Computed values

According to DFT-PBEsol, SiP2O7 (P6_3/m, No. 176) has a shear modulus (Hill average) of 68.80 GPa, a Young's modulus (Hill average) of 162.6 GPa, an elastic constant C11 of 165.5 GPa, an elastic constant C12 of -7.89 GPa and an elastic constant C13 of 48.30 GPa. According to MACE-MPA-0 (machine-learned potential), LiTiPtGa (F-43m, No. 216) has a shear modulus (Hill average) of 66.36 GPa, a Young's modulus (Hill average) of 173.4 GPa, an elastic constant C11 of 194.1 GPa, an elastic constant C12 of 127.1 GPa, an elastic constant C44 of 104.6 GPa and a Poisson's ratio (Hill average) of 0.307. At the PET-MAD-S 1.6 (machine-learned potential) level, WPd7 (I4/mmm, No. 139) shows a shear modulus (Hill average) of 72.41 GPa, a Young's modulus (Hill average) of 193.0 GPa, an elastic constant C11 of 265.5 GPa, an elastic constant C12 of 144.3 GPa, an elastic constant C13 of 164.4 GPa and an elastic constant C33 of 250.2 GPa. At the DFT (LDA) level, Ag2Te (Cmcm, No. 63) (remark: doubtful: it relaxed to a cell whose proportions differ from the given one's by over 8%) shows a shear modulus (Hill average) of 13.63 GPa, a Young's modulus (Hill average) of 36.94 GPa, a Poisson's ratio (Hill average) of 0.355, a longitudinal speed of sound in a polycrystal of 2.744 km/s, a transverse speed of sound in a polycrystal of 1.300 km/s and an elastic Debye temperature of 151.9 K. In the lab, Ag2Te (α, monoclinic, P21/c) shows a Debye temperature of 150 K (80 K). At the N12 level, KHF2 (R-3m, No. 166) shows a shear modulus (Hill average) of 6.23 GPa, a Young's modulus (Hill average) of 17.11 GPa, a Poisson's ratio (Hill average) of 0.373, a longitudinal speed of sound in a polycrystal of 4.013 km/s and a transverse speed of sound in a polycrystal of 1.806 km/s. At the SevenNet-0 (machine-learned potential) level, Ag7Cd (Fm-3m) shows a shear modulus (Hill average) of 15.33 GPa, a Young's modulus (Hill average) of 43.46 GPa, an elastic constant C11 of 100.1 GPa, an elastic constant C12 of 80.97 GPa, an elastic constant C44 of 21.01 GPa and a Poisson's ratio (Hill average) of 0.417. At the EAM (force field) level, CoAg4Cu5 (P3m1, No. 156) shows a shear modulus (Hill average) of 31.54 GPa, a Young's modulus (Hill average) of 86.76 GPa, an elastic constant C11 of 158.0 GPa, an elastic constant C12 of 104.1 GPa, an elastic constant C13 of 81.42 GPa and an elastic constant C33 of 196.3 GPa. According to MACE-MPA-0 (machine-learned potential), Ba2LuWO6 (P4/mmm, No. 123) has a shear modulus (Hill average) of 70.92 GPa, a Young's modulus (Hill average) of 179.7 GPa, an elastic constant C11 of 234.3 GPa, an elastic constant C12 of 70.53 GPa, an elastic constant C13 of 75.84 GPa and an elastic constant C33 of 243.4 GPa.